Simulation summary

Crystal; Case; Method; Remark; Adiabatic electron affinity (anion is a weakly bound complex of fragments) [eV]
gaseous CH2FI; name: fluoroiodomethane; PBE0-D3(BJ)//ωB97X-D3(BJ); not checked against measurements; 0.99